Sn2AuRh (P-3m1, no. 164); DFT-r2SCAN; cell parameter a 4.161 Å; c-axis lattice parameter 5.511 Å
CaNaP (F-43m, no. 216), (110) surface plane, 4.7 Å slab; r²SCAN+D3(BJ); calculated Eg 1.51 eV
Bi3SbSeTe5 (Pm, no. 6); B3LYP; median optical transition energy E_med 2.776 eV
InIr4Y5 (P4/mmm, no. 123), (110) surface plane, 4.7 Å slab; N12 (remark: doubtful); DOS within ~0.2 eV of EF 0.535 states/eV per atom